DFT results

[r²SCAN+rVV10] tetragonal OSe₂SnTh [P4/nmm, #129]: volume = 22 Å³ per atom
[HSEsol] trigonal calcium cadmium sulfide CaCdS₂ [P3m1, #156]: calculated band gap = 2.6 eV
[r²SCAN linear response, mean field] triclinic cesium manganese sulfide Cs₈Mn₂S₉ [P1, #1], transition: Curie: mean-field Curie temperature by linear response = 588 K
[r²SCAN+U] Ac2Al2VO7Br [P4bm]: volume = 15 Å³ per atom